Computed values

MgCd2ZnO4 in Pm, neutral O interstitial, 32-atom cell, from the pure elements by SevenNet-0 (machine-learned potential) → energy of formation 1.28 eV
orthorhombic Ta2O5 in Pmmn by HSEsol → calculated E_gap 3.73 eV; vs expt.: Ta2O5 (phase not stated): band gap = 4.2 eV (300 K)